First-principles data

[PBEsol ΔSCF on r2SCAN+rVV10 geometries] adsorbate-free Rh(111), surface Rh atom (bonded to 9 Rh, and to 2 C of the adsorbate; 0.1 Å below the adsorbate-free surface's top heavy atom; one of 2 alike) beside intact adsorbed benzotriazole, θ = 1.01 nm⁻² (remark: its lab check passed, but had no case like this): core-level Rh 3d5/2 binding energy (from the Fermi level, calibrated to one measured line) = 307.00 eV, core-level Rh 3d5/2 binding-energy shift (relative to the substrate's own line) = -0.22 eV